Simulation summary

Task: estimate the DFT-HSE06 result for Ca₃Bi₃As₂PSeS₂ (P1).
Answer: elastic Debye temperature 271.0 K

Q: What does HSE12s give for the (010) surface of Fr2Zn2Te3 (C2/m) (4.5 Å film) (remark: doubtful: the cells may differ in a second way, such as a distortion that only some of them made, so their differences needn't come from the stated change)?
A: The ionization energy is 4.78 eV.

Task: estimate the AM05 result for the (010) Cd₄HgS₄Se surface (Cm) (8.3 Å thin film).
Answer: ionization energy 5.76 eV

Q: What does N12-SX give for a (110) slab of intermetallic SrCaSn (thickness of about 11 Å, with substitution of the outermost Ca by Mg)?
A: The ionization energy is 3.33 eV.

Q: What does PBEsol+D3 give for Ba(La) in LaSbP₂ (Cm) (Ba doping level: 16.7%)?
A: The theoretical widest gap near the Fermi level is 0.209 eV and the theoretical gap between filled and empty levels is 0.000 eV.

Task: estimate the MACE-MPA-0 (machine-learned potential) result for strontium platinum iodide (Sr₂PtI) (P2₁/m).
Answer: volume 33.7 Å³ per atom

Task: estimate the DFT-HSE06 result for Sb(As) (site 2 of 2) in Y₈GeAs₄S₃ (R3̄m) (sublattice concentration 1/8).
Answer: density of states within about 0.4 eV of the Fermi level 0.201 states/eV per atom

Task: estimate the TM result for a (112̄0) slab of tungsten ruthenium boride (WRuB₄) (P6̄m2) (8.7 Å thin film).
Answer: theoretical band gap 0.00 eV

Q: What does DFT-HSE06 give for Sn substituting for Si in Ni6SiSb (P4/mmm) (1 in 4)?
A: The substitution energy is 1.04 eV.

Q: What does DFT-HSE06 give for Sb substituting for Ta in D022 TaAl3 (I4/mmm) (1 in 9)?
A: The substitution energy is 4.93 eV.

Q: What does HISS+SOC give for the (001) surface of TaNi (P4/nmm) (5.8 Å film)?
A: The theoretical band gap is 0.00 eV.

Task: estimate the EAM (force field) result for intermetallic Ta₅Pd (P1̄).
Answer: volume 17.9 Å³ per atom

Task: estimate the DFT-HSE06 result for Re(Mn) in tungsten manganese boride (W₂MnB₂) (P4/mbm) (sublattice concentration 1/6) (remark: not the ground state).
Answer: density of states within about 0.4 eV of the Fermi level 0.290 states/eV per atom, spin polarisation near the Fermi level 9.26 %, net spin moment of the cell 14.94 μB and largest spin moment on one atom 3.414 μB

Q: What does DFT-r2SCAN give for neutral Nᵢ in scandium indium aluminum nitride (Sc₂InAl₃N₆) (P3̄m1) (48-atom supercell)?
A: The largest shift of a host atom is 0.565 Å.

Q: What does r2SCAN+rVV10 give for Pt(Ni) in hafnium nickel silicide (Hf₄NiSi) (I422) (sublattice concentration 1/4)?
A: The substitution energy is -1.34 eV.

Q: What does rev-vdW-DF2 give for lanthanum ruthenium palladium silicide (LaRuPdSi₂) (I4̄m2)?
A: The density of states within about 0.4 eV of the Fermi level is 0.554 states/eV per atom.